With r²SCAN, we obtain for Sr3Pd3In [Cmcm] a first-neighbor distance r(Pd–In) of 2.73 Å, a shortest Pd–Pd distance of 2.78 Å and a first-neighbor distance r(Sr–Pd) of 3.17 Å.
Calculations on monoclinic BaCm₂F₈ [C2/m, #12] with HSE06 yield a theoretical minimum direct band gap of 7.21 eV and a theoretical fundamental gap including spin–orbit effects of 6.28 eV.
Calculations on trigonal NaCu₂Te₂ [P3̄m1, #164] with r²SCAN yield a first-neighbor distance r(Cu–Te) of 2.58 Å and a first-neighbor distance r(Na–Te) of 3.21 Å.
With r²SCAN, we obtain for Mg2ZnIn8 [P4/mmm] a real relative permittivity (n² − k²) at 633 nm of -40 and an imaginary part of the dielectric function at 633 nm of 18.
With r2SCAN+U, we obtain for orthorhombic Y₄Mo₄O₁₁ [Pbam, #55] an electron occupation of the 4d subshell per yttrium atom of 1.2, a centre of gravity of the occupied Y 4d states with respect to the top of the valence band of -3.73 eV, an electron occupation of the 4d subshell per molybdenum atom of 4.3, a centre of gravity of the occupied Mo 4d states with respect to the top of the valence band of -3.29 eV, an electron occupation of the 2p subshell per oxygen atom of 4.9 and a centre of gravity of the occupied O 2p states with respect to the top of the valence band of -3.69 eV.
Calculations on tetragonal SrCaMnNbO₆ [I4̄m2, #119] with r2SCAN+U yield a strontium electric field gradient (V_zz) of 1.17 ×10²¹ V/m², an EFG asymmetry parameter η at the Sr site of 0.00, a magnitude of C_Q(Sr) of 8.60 MHz, a frequency of the uppermost Sr NQR line of 1.43 MHz, a calcium electric field gradient (V_zz) of 0.45 ×10²¹ V/m² and an EFG asymmetry parameter η at the Ca site of 0.00.
Calculations on monoclinic Ba₃La₂(CO₃)₅F₂ [C2/m, #12] with r2SCAN shifted to the HSE06 gap yield a refractive index at 12° from [001] at a wavelength of 589 nm of 1.61, a refractive index n_b at 589 nm of 1.75 and a principal refractive index at 589 nm (17° from a) of 1.75.
With r²SCAN, we obtain for C15 PuPt₂ a bare intraband plasma frequency ħω_p of 3.41 eV, a lowest-energy plasmon of 13.79 eV, a percentage of solar radiation absorbed by an opaque slab of 40 %, a light transmittance τ_v of a 10 nm layer of 18 % and an interband ε_2 averaged over 800–2500 nm of 46.